Computed values

gaseous MoCl4(py), name: tetrachloro(pyridine)molybdenum by ωB97M-V//ωB97X-D3(BJ) (remark: not checked against measurements) → adiabatic ionization energy 8.20 eV
gaseous Cr(CO)4(OH2), name: aquatetracarbonylchromium by PBE0-D3(BJ)//ωB97X-D3(BJ) (remark: not checked against measurements; the double hybrid and the other functionals disagree; a ground state's spin is unsure) → adiabatic ionization energy 6.94 eV
gaseous SbCl(OiPr), name: chloro(isopropoxo)antimony by ωB97M-V//ωB97X-D3(BJ) (remark: not checked against measurements) → adiabatic ionization energy 7.46 eV
gaseous Sc(OEt)2, name: diethoxoscandium by ωB97M-V//ωB97X-D3(BJ) (remark: not checked against measurements) → adiabatic ionization energy 5.58 eV
gaseous MoCl5(NiPr2), name: pentachloro(diisopropylamido)molybdenum by PBE0-D3(BJ)//ωB97X-D3(BJ) (remark: not checked against measurements; the ion is at best metastable) → adiabatic ionization energy (the cation is rearranged) 8.32 eV
gaseous ZnBr2, name: zinc dibromide by PBE0-D3(BJ)//ωB97X-D3(BJ) (remark: not checked against measurements; this method's vertical and adiabatic electronic energies are in an impossible order, so at least one is poor) → adiabatic ionization energy 10.53 eV
gaseous ZrCl2(NiPr2), name: dichloro(diisopropylamido)zirconium by ωB97M-V//ωB97X-D3(BJ) (remark: not checked against measurements) → adiabatic ionization energy (the cation is rearranged) 6.28 eV
gaseous BCl2(NC4H8), name: dichloro(pyrrolidino)borane by r²SCAN-D4//ωB97X-D3(BJ) (remark: not checked against measurements) → adiabatic ionization energy 8.53 eV